{"compound": "c-BAs", "system": "molybdenum substitutional on boron, charge-neutral, 1 unpaired spin", "method": "r²SCAN", "remark": "rough, as its electronic state depends on the k-points", "d_Mo–As (4 nearest As) [Å]": 2.35, "k_stretch(Mo–As) for the 4 nearest As atoms [eV/Å²]": 16.1}